Simulation summary

With r²SCAN ΔSCF on r²SCAN+rVV10 geometries, we obtain for a surface O atom (bonded to 2 Hf, and to Al of the adsorbate; 0.2 Å below the adsorbate-free surface's top heavy atom) beside intact adsorbed AlCl3 on monoclinic HfO$_2$(001) hydroxylated to 7.6 bridged OH groups/nm² (adsorbed at a surface density of 0.95 × 10¹⁴ per cm²) (remark: its lab check passed, but had no case like this; at best metastable, as a reacted form is lower) an O 1s binding energy (referenced to the vacuum level of the adsorbate-free surface, calibrated to one measured line) of 535.74 eV, an O 1s binding energy shift relative to the substrate peak of 0.44 eV, an O 1s initial-state shift vs. the substrate line of -0.02 eV and an O 1s final-state shift vs. the substrate line of 0.46 eV.
With PBEsol ΔSCF on r²SCAN+rVV10 geometries, we obtain for an O atom (in C5CrO5; bonded to C) of the adsorbed product of the step Cr(CO)6 → Cr(CO)5* + CO on α-cristobalite SiO$_2$(101) with 4.9 Q³ silanols/nm² (adsorbed at a surface density of 0.61 × 10¹⁴ per cm²) (remark: its lab check passed, but had no case like this; the product may have lower forms) an O 1s binding energy (referenced to the vacuum level of the adsorbate-free surface, calibrated to one measured line) of 538.24 eV and an O 1s binding energy shift relative to the substrate peak of 0.29 eV.